Within CHGNet 0.3.0 (machine-learned potential), TlNiScF6 (P312, No. 149) is found to have a second-order elastic constant C44 of 8.84 GPa, a polycrystalline Poisson's ratio ν (Hill average) of 0.359, a longitudinal wave velocity of the polycrystalline aggregate of 3.170 km s⁻¹, a polycrystalline transverse sound velocity of 1.486 km s⁻¹ and a ΘD (elastic) of 191.1 K.

Mg3Hg2S4Se (I-4m2) was studied in PBEsol, where its conduction-band effective mass equals 0.14 m_0.

CoAu3Sn4 (P-3m1, No. 164) was studied in HSE06, where its second-order elastic constant C33 equals 166.8 GPa, its second-order elastic constant C44 equals 43.44 GPa, its polycrystalline Poisson's ratio ν (Hill average) equals 0.353, its longitudinal wave velocity of the polycrystalline aggregate equals 3.581 km s⁻¹, its polycrystalline transverse sound velocity equals 1.707 km s⁻¹ and its ΘD (elastic) equals 207.6 K.

Within HSE06, YbFCl (P4/nmm, No. 129) (at 12 GPa) (remark: doubtful: two programs disagree under PBEsol; 4f levels left out) is found to have a calculated direct band gap of 6.898 eV.